Calculated properties

| formula | case | theory | remark | electromechanical coupling coefficient k_t² [%] |
|---|---|---|---|---|
| GaN (wurtzite), Zn content 12.5% and Mo content 4.17% of cation sites | stress-free, one quasi-random Ga40Zn6Mo2N48 cell | PBEsol | not checked against measurements; the gap is narrow, which makes responses unsure | 1.5 |
| AlN (wurtzite), Mg content 6.25% and Mo content 2.08% of cation sites | stress-free, one quasi-random Al44Mg3MoN48 cell | HSE06 | the same calculation in r2SCAN+rVV10 missed its lab check | 8.3 |
| AlN (wurtzite), Mg content 8.33% and Ta content 4.17% of cation sites | stress-free, one quasi-random Al42Mg4Ta2N48 cell | r2SCAN+rVV10 | this method missed its lab check | 9.3 |
| wurtzite Al0.67Sc0.33N with 4.17% of the anions replaced by As | stress-free, one quasi-random Al32Sc16N46As2 cell | HSE06 | the same calculation in r2SCAN+rVV10 missed its lab check | 13.1 |
| wurtzite-structure GaN with 50% of its cation sites occupied by Lu | stress-free, one quasi-random Ga24Lu24N48 cell | r2SCAN | not checked against measurements | 19.9 |
| GaN (wurtzite), Ca content 16.7% and Ti content 16.7% of cation sites | stress-free, one quasi-random Ga32Ca8Ti8N48 cell | HSE06 | not checked against measurements | 3.2 |
| wurtzite GaN with Li on 12.5% of the cation sites and Ti on 25% of the cation sites | stress-free, one quasi-random Ga30Ti12Li6N48 cell | r2SCAN | not checked against measurements; functionals disagree widely | 3.7 |
| wurtzite-structure ZnO with 66.7% of its cation sites occupied by Mg | (0001) film at +1% biaxial strain, one quasi-random Mg32Zn16O48 cell | LDA | not checked against measurements | 29.0 |
| wurtzite-structure Al0.75Sc0.25N with 16.7% of its cation sites occupied by Ga | (0001) film at +1% biaxial strain, one quasi-random Al28Sc12Ga8N48 cell | r2SCAN+rVV10 | this method missed its lab check | 16.8 |
| wurtzite-structure AlN with 6.25% anion-site occupancy by oxygen and 2.08% charge-compensating metal-site vacancies | (0001) film at +3% biaxial strain, Al47N45O3 cell | r2SCAN | the same calculation in r2SCAN+rVV10 missed its lab check | 14.7 |
| ZnO (wurtzite), Li content 16.7% and In content 16.7% of cation sites | stress-free, one quasi-random Zn32Li8In8O48 cell | PBEsol | not checked against measurements; the gap is narrow, which makes responses unsure | 18.7 |
| wurtzite-structure GaN with 16.7% of its cation sites occupied by Er | stress-free, one quasi-random Ga40Er8N48 cell | r2SCAN | not checked against measurements | 4.6 |